Calculated properties

Q: What does r²SCAN give for a (110)-oriented CaCu<sub>2</sub>Si surface (space group Pnma)?
A: The surface energy is 0.91 J/m².